First-principles data

ThTe2I2 [C2/m], 2D sheet, 2 monolayers | PET-OMat-S+D3(BJ) (machine-learned potential) | cleaving energy: 0.3 J/m^2
InSbSe3 [R3m], 2D sheet, 2 monolayers | vdW-DF-cx | cleaving energy: 0.4 J/m^2
α-argentic fluoride, 2D sheet, 2 monolayers | PBE+D3(BJ) | cleaving energy: 0.5 J/m^2
In2Ga2SSe3 [Cm], 2D sheet, 1-layer slab | PET-OMat-S+D3(BJ) (machine-learned potential) | cleaving energy: 0.3 J/m^2